Task: estimate the r²SCAN result for monoclinic Ir$_{3}$SnTe$_{5}$ (space group P2/m, No. 10).
Answer: K$_{0}$ 117 GPa

Q: What does r²SCAN give for trigonal ReTi$_{2}$ (space group P$\bar{3}$m1, No. 164)?
A: The K$_{0}$ is 191 GPa.

Q: What does r2SCAN+U+rVV10 give for cubic Ni$_{2}$O$_{4}$Sn (space group Fd$\bar{3}$m, No. 227)?
A: The K$_{0}$ is 190 GPa.

Q: What does r²SCAN give for rhombohedral O$_{10}$SSr$_{11}$ (space group R$\bar{3}$m, No. 166)?
A: The K$_{0}$ is 88 GPa.

Task: estimate the r²SCAN result for monoclinic P$_{2}$Ra$_{2}$S$_{6}$ (space group P2$_{1}$/c, No. 14).
Answer: K$_{0}$ 22 GPa

Task: estimate the r²SCAN result for monoclinic AgS$_{2}$O$_{7}$ (silver(II) pyrosulfate) (space group C2/c, No. 15).
Answer: K$_{0}$ 16 GPa

Task: estimate the r²SCAN result for cubic Hf$_{2}$MnN$_{4}$ (space group Fd$\bar{3}$m, No. 227).
Answer: K$_{0}$ 188 GPa

Task: estimate the r2SCAN+rVV10 result for trigonal GeTe$_{2}$Zn (space group P3m1, No. 156).
Answer: K$_{0}$ 45 GPa

Q: What does r2SCAN+U give for LaCu3Ti4O12 (space group Im-3)?
A: The K$_{0}$ is 222 GPa.

Task: estimate the r2SCAN+U result for BiMnO(PO4) (space group P21/c).
Answer: K$_{0}$ 80 GPa

Q: What does r2SCAN+U give for VMoO2 (space group Pc)?
A: The K$_{0}$ is 153 GPa.

Q: What does r2SCAN+rVV10 give for orthorhombic F$_{2}$SnSr$_{3}$ (space group Cmcm, No. 63)?
A: The K$_{0}$ is 37 GPa.

Task: estimate the r²SCAN result for K2Na2BaSrO4 (space group P-3m1).
Answer: K$_{0}$ 40 GPa

Q: What does r²SCAN give for triclinic BeGaGe$_{4}$HNa$_{4}$O$_{13}$ (space group P1, No. 1)?
A: The K$_{0}$ is 50 GPa.

Task: estimate the r²SCAN result for tetragonal Al$_{2}$FeGaMn$_{2}$ (space group P4/mmm, No. 123).
Answer: K$_{0}$ 112 GPa

Task: estimate the r2SCAN+rVV10 result for monoclinic Cu2GeS3 (space group Cc).
Answer: K$_{0}$ 86 GPa